- C12H14Cu3N16O6 (space group P-1): r2SCAN+rVV10 elastic constant (C45) -0.7 GPa, elastic constant (C46) -0.9 GPa, elastic constant (C56) 0.3 GPa
- LaNi2B2 (space group C2/c): r2SCAN elastic constant (C44) 62.4 GPa, elastic constant (C55) 65.6 GPa, elastic constant (C66) 45.1 GPa, elastic constant (C15) -1.0 GPa, elastic constant (C25) -13.4 GPa, elastic constant (C35) 15.0 GPa
- K2Zn4Mn2Si4O15 (space group Imm2): r2SCAN+U elastic constant (C11) 156 GPa, elastic constant (C12) 87.8 GPa, elastic constant (C13) 85.6 GPa, elastic constant (C22) 170 GPa, elastic constant (C23) 64.3 GPa, elastic constant (C33) 147 GPa
- AuSiP (space group R3m): r2SCAN elastic constant (C11) 135 GPa, elastic constant (C12) 28.7 GPa, elastic constant (C13) 44.2 GPa, elastic constant (C33) 368 GPa, elastic constant (C44) 19.2 GPa, elastic constant (C14) 3.1 GPa
- ordered Hf0.5Zr1.5Sn (space group P-4m2): r2SCAN elastic constant (C11) 125 GPa, elastic constant (C12) 103 GPa, elastic constant (C13) 77.1 GPa, elastic constant (C33) 215 GPa, elastic constant (C44) 44.9 GPa, elastic constant (C66) 72.4 GPa
- La4InSi3 (space group Pmm2): r2SCAN elastic constant (C11) 110 GPa, elastic constant (C12) 42.7 GPa, elastic constant (C13) 33.4 GPa, elastic constant (C22) 106 GPa, elastic constant (C23) 44.3 GPa, elastic constant (C33) 116 GPa
- NdMg12 (space group I4/mmm): r2SCAN elastic constant (C11) 94.1 GPa, elastic constant (C12) 8.7 GPa, elastic constant (C13) 21.6 GPa, elastic constant (C33) 75.1 GPa, elastic constant (C44) 32.1 GPa, elastic constant (C66) 25.6 GPa
- MgAl(HPO4)(PO4)·2H2O (space group P21): r2SCAN elastic constant (C44) 36.7 GPa, elastic constant (C55) 31.3 GPa, elastic constant (C66) 33.2 GPa, elastic constant (C15) -9.2 GPa, elastic constant (C25) -2.4 GPa, elastic constant (C35) -12.0 GPa
- Y4CuAl12 (space group Im-3m): r2SCAN elastic constant (C11) 166 GPa, elastic constant (C12) 42.1 GPa, elastic constant (C44) 61.1 GPa
- Ca3AlN3 (space group Cmce): r2SCAN elastic constant (C11) 176 GPa, elastic constant (C12) 72.7 GPa, elastic constant (C13) 62.5 GPa, elastic constant (C22) 154 GPa, elastic constant (C23) 90.4 GPa, elastic constant (C33) 193 GPa
- tetragonal SmVO4 (space group I4_1/amd): r2SCAN elastic constant (C11) 243 GPa, elastic constant (C12) 43.3 GPa, elastic constant (C13) 84.7 GPa, elastic constant (C33) 318 GPa, elastic constant (C44) 44.8 GPa, elastic constant (C66) 12.6 GPa
- TiO2 (space group Pnma): r2SCAN elastic constant (C11) 22.5 GPa, elastic constant (C12) -12.7 GPa, elastic constant (C13) 8.7 GPa, elastic constant (C22) 132 GPa, elastic constant (C23) 64.8 GPa, elastic constant (C33) 64.4 GPa
- La6SiN4 (space group Cmcm): r2SCAN elastic constant (C11) 139 GPa, elastic constant (C12) 61.9 GPa, elastic constant (C13) 64.6 GPa, elastic constant (C22) 142 GPa, elastic constant (C23) 57.6 GPa, elastic constant (C33) 135 GPa
- Ti2MnNiPt2Ga2 (space group P-4m2): r2SCAN elastic constant (C11) 198 GPa, elastic constant (C12) 133 GPa, elastic constant (C13) 137 GPa, elastic constant (C33) 188 GPa, elastic constant (C44) 72.0 GPa, elastic constant (C66) 80.3 GPa
- Cd3TeS2 (space group Fdd2): r2SCAN+rVV10 elastic constant (C11) 79.0 GPa, elastic constant (C12) 35.0 GPa, elastic constant (C13) 49.2 GPa, elastic constant (C22) 80.0 GPa, elastic constant (C23) 49.2 GPa, elastic constant (C33) 65.9 GPa
- NiIrAs (space group P4/nmm): r2SCAN elastic constant (C11) 289 GPa, elastic constant (C12) 179 GPa, elastic constant (C13) 185 GPa, elastic constant (C33) 387 GPa, elastic constant (C44) 51.0 GPa, elastic constant (C66) 65.0 GPa
- BaCoP2O7 (space group P-1): r2SCAN+U elastic constant (C24) 2.8 GPa, elastic constant (C25) 10.5 GPa, elastic constant (C26) -1.0 GPa, elastic constant (C34) -0.6 GPa, elastic constant (C35) -7.9 GPa, elastic constant (C36) 6.0 GPa
- CuZnCoF6 (space group C2/c): r2SCAN+U elastic constant (C11) 156 GPa, elastic constant (C12) 84.3 GPa, elastic constant (C13) 73.1 GPa, elastic constant (C22) 131 GPa, elastic constant (C23) 68.7 GPa, elastic constant (C33) 100 GPa
- PtAg4 (space group C2/m): r2SCAN elastic constant (C46) 12.6 GPa
- Sc6Co5Cu (space group Immm): r2SCAN elastic constant (C11) 173 GPa, elastic constant (C12) 53.8 GPa, elastic constant (C13) 57.8 GPa, elastic constant (C22) 181 GPa, elastic constant (C23) 54.6 GPa, elastic constant (C33) 174 GPa
- Bi6VO8(PO4)2 (space group C2): r2SCAN+U elastic constant (C46) -0.1 GPa
- C6H4N2S2 (space group P21/c): r2SCAN+rVV10 elastic constant (C44) 3.1 GPa, elastic constant (C55) 5.9 GPa, elastic constant (C66) 10.0 GPa, elastic constant (C15) 1.5 GPa, elastic constant (C25) 0.8 GPa, elastic constant (C35) -1.3 GPa
- La2HfO5 (space group Pnma): r2SCAN elastic constant (C44) 71.0 GPa, elastic constant (C55) 44.4 GPa, elastic constant (C66) 62.1 GPa
- BaSnS3 (space group Pnma): r2SCAN+rVV10 elastic constant (C11) 77.9 GPa, elastic constant (C12) 36.1 GPa, elastic constant (C13) 44.7 GPa, elastic constant (C22) 104 GPa, elastic constant (C23) 35.8 GPa, elastic constant (C33) 88.6 GPa